| compound | case | theory | remark | result |
|---|---|---|---|---|
| NH2/NH-terminated β-Si3N4(0001) with 6.0 NH2 nm⁻² and 6.0 NH nm⁻² | Sn atom (in C6H18N3Sn; bonded to 3 N, and to N of the surface) of the adsorbed product of the step N-H* + Sn(NMe2)4 → N-Sn(NMe2)3* + HNMe2, areal coverage of 0.67 per square nanometer | PBEsol ΔSCF on r2SCAN+rVV10 geometries | not checked against measurements; the product may have lower forms | core-level Sn 3d5/2 binding-energy shift (relative to Sn bonded to 4 N in gaseous Sn(NMe2)4) -0.90 eV |
| Ru(0001) surface with a 1/4 ML p(2×2) oxygen adlayer in hcp hollow sites | Sn atom (bonded to 4 N, and to 2 Ru of the surface) of intact adsorbed Sn(NMe2)4, areal coverage of 0.99 per square nanometer | r2SCAN ΔSCF on r2SCAN+rVV10 geometries | not checked against measurements; at best metastable, as a reacted form is lower; a bond of the surface opens | core-level Sn 3d5/2 binding-energy shift (relative to Sn bonded to 4 N in gaseous Sn(NMe2)4, after adding the adsorbate-free surface's work function) -1.20 eV; initial-state part of the Sn 3d5/2 shift (relative to Sn bonded to 4 N in gaseous Sn(NMe2)4, after adding the adsorbate-free surface's work function) 1.15 eV; final-state (screening) part of the Sn 3d5/2 shift (relative to Sn bonded to 4 N in gaseous Sn(NMe2)4, after adding the adsorbate-free surface's work function) -2.35 eV |
| amorphous SiO2 surface at a coverage of 4.1 OH per nm² | Sn atom (in a molecule with no bond to the surface; bonded to 4 N) of intact adsorbed Sn(NMe2)4, areal coverage of 0.69 per square nanometer | HSE06 ΔSCF on r2SCAN+rVV10 geometries | not checked against measurements; one small patch, and a learned potential made the glass; the surface is metastable, as it has a lower form; at best metastable, as a reacted form is lower | core-level Sn 3d5/2 binding-energy shift (relative to Sn bonded to 4 N in gaseous Sn(NMe2)4) 0.93 eV |